rhombohedral BaSrTi2O6 (barium strontium titanium oxide) (R3m) by r²SCAN+rVV10 -> formation energy -3.50 eV/atom